Simulation summary

- first transition state in the aqueous oxidation of the Si-Si bond of SiH2(OH)-Si(SiH3)(GeH3)2 (a cluster model of SiGe) by H2O2, 3 further explicit waters, etchant at 1 mol/L, multistep oxidation; at this point: Si-O forms and 2 H transfers: B3LYP-D4/C-PCM d(Si–Si) for the bond to the leaving group 2.388 Å, imaginary frequency magnitude 576 cm^-1, interatomic distance r(Si-O) for the developing bond 1.898 Å, attack angle relative to the bond to the leaving group 93 deg